DFT results

## InCuNi2Sb in P3m1, #156, neutral In on the Sb site (In_Sb), 30-site supercell
PBEsol results
average nearest-neighbor outward relaxation at the defect site: 0.019 Å
max. displacement of host atoms: 0.081 Å

## ordered Ta0.25Nb0.75 in Fm-3m, #225, neutral Ta vacancy (V_Ta), 32-site supercell
PBE results
average nearest-neighbor outward relaxation at the defect site: -0.148 Å
max. displacement of host atoms: 0.148 Å

## RbNiCl3 in P63/mmc, neutral Rb vacancy, 30-atom cell
PBE results
average nearest-neighbor outward relaxation at the defect site: 0.045 Å
max. displacement of host atoms: 0.082 Å

## M'-TaYO4 in P2/c, #13, neutral O vacancy (V_O) (4-fold site), 24-site supercell
PBEsol results
remark: doubtful: the result may have an error that comes from the set-up or the analysis
average nearest-neighbor outward relaxation at the defect site: -0.034 Å

## ordered Hf0.5Ti0.5O2 in Pmc21, #26, neutral Ti on the Hf site (Ti_Hf), 24-site supercell
PBE results
average nearest-neighbor outward relaxation at the defect site: -0.096 Å
max. displacement of host atoms: 0.247 Å

## calcite-type FeBO3 in R-3c, #167, neutral B on the Fe site (B_Fe), 40-site supercell
r2SCAN results
average nearest-neighbor outward relaxation at the defect site: -0.070 Å
max. displacement of host atoms: 0.358 Å

## Pb4C3Ge in P-4m2, #115, neutral Pb vacancy (V_Pb) (next to 4 C), 32-site supercell
r2SCAN results
average nearest-neighbor outward relaxation at the defect site: 0.078 Å
max. displacement of host atoms: 0.110 Å

## Mg3CTe in Pm-3m, #221, neutral C vacancy (V_C), 35-site supercell
PBEsol results
average nearest-neighbor outward relaxation at the defect site: 0.059 Å
max. displacement of host atoms: 0.095 Å

## HfSn2Se6 in C2/m, neutral Hf-on-Sn antisite, 27-atom cell
PBE+D3(BJ) results
average nearest-neighbor outward relaxation at the defect site: -0.045 Å
max. displacement of host atoms: 0.100 Å

## Al9Fe2Ba in P6/mmm, #191, neutral Al vacancy (V_Al) (2-fold site), 24-site supercell
PBEsol results
average nearest-neighbor outward relaxation at the defect site: -0.096 Å
max. displacement of host atoms: 0.096 Å

## ordered Ge0.1Si0.9 in R3m, #160, neutral Si vacancy (V_Si) (site 6 of 9), 40-site supercell
PBEsol results
average nearest-neighbor outward relaxation at the defect site: -0.338 Å
max. displacement of host atoms: 0.737 Å

## ordered Al0.5Ga1.5BP3 in Pm, #6, neutral P on the Ga site (P_Ga) (site 2 of 3), 24-site supercell
PBE results
average nearest-neighbor outward relaxation at the defect site: -0.012 Å
max. displacement of host atoms: 0.173 Å

## AlMoNbC in P-6m2, #187, neutral Mo vacancy (V_Mo), 32-site supercell
PBE results
average nearest-neighbor outward relaxation at the defect site: -0.052 Å
max. displacement of host atoms: 0.080 Å

## ZnAgCeAs2 in P3m1, #156, neutral Ag on the As site (Ag_As) (4-fold site), 30-site supercell
PBE results
average nearest-neighbor outward relaxation at the defect site: 0.023 Å
max. displacement of host atoms: 0.156 Å

## ordered W0.5Mo0.5Se0.5Te1.5 in P3m1, #156, neutral Mo on the Te site (Mo_Te) (site 2 of 3), 24-site supercell
rev-vdW-DF2 results
average nearest-neighbor outward relaxation at the defect site: -0.282 Å
max. displacement of host atoms: 0.300 Å

## Al8CuCoRu2 in P4/mmm, #123, neutral Cu on the Al site (Cu_Al), 24-site supercell
PBE results
average nearest-neighbor outward relaxation at the defect site: -0.048 Å
max. displacement of host atoms: 0.145 Å

## InGa2SbBi2 in P3m1, #156, neutral Bi on the In site (Bi_In), 24-site supercell
r2SCAN results
average nearest-neighbor outward relaxation at the defect site: 0.167 Å
max. displacement of host atoms: 0.232 Å

## PbSbO2Br in I4mm, #107, neutral Pb on the Sb site (Pb_Sb), 25-site supercell
PBE results
average nearest-neighbor outward relaxation at the defect site: 0.252 Å
max. displacement of host atoms: 0.258 Å

## Ti2Pt3Se10 in P-3m1, neutral Ti vacancy, 45-atom cell
PBE+D3(BJ) results
average nearest-neighbor outward relaxation at the defect site: -0.047 Å
max. displacement of host atoms: 0.232 Å

## ordered Ta0.5Nb0.5C in R-3m, #166, neutral Ta vacancy (V_Ta), 28-site supercell
PBE results
average nearest-neighbor outward relaxation at the defect site: 0.048 Å
max. displacement of host atoms: 0.116 Å

## Mn2LaSi2 in I4/mmm, #139, neutral Si vacancy (V_Si), 25-site supercell
PBE results
average nearest-neighbor outward relaxation at the defect site: 0.015 Å
max. displacement of host atoms: 0.254 Å

## W3TaSe8 in P-6m2, #187, neutral W vacancy (V_W) (site 1 of 2), 36-site supercell
PBE+D3(BJ) results
average nearest-neighbor outward relaxation at the defect site: -0.011 Å
max. displacement of host atoms: 0.045 Å

## 1T-NiTe2 in P-3m1, #164, neutral Te on the Ni site (Te_Ni), 27-site supercell
PBEsol results
average nearest-neighbor outward relaxation at the defect site: 0.280 Å
max. displacement of host atoms: 0.281 Å

## SbTaS2Se2 in P-6m2, #187, neutral Sb on the Se site (Sb_Se), 24-site supercell
PBE+D3(BJ) results
average nearest-neighbor outward relaxation at the defect site: 0.215 Å
max. displacement of host atoms: 0.462 Å